{"compound": "AgInGeTe₂S₂", "space_group": "C2", "method": "LC-ωPBE", "remark": "doubtful: it includes the strain energy of another functional's geometry", "E_mix (ref. AgInGeS₄ and AgInGeTe₄, both I4̄) [meV/atom]": 20.33}
{"compound": "AgInGeTeS₃", "space_group": "P1", "method": "LC-ωPBE", "remark": "doubtful: it includes the strain energy of another functional's geometry", "E_mix (ref. AgInGeS₄ and AgInGeTe₄, both I4̄) [meV/atom]": 18.00}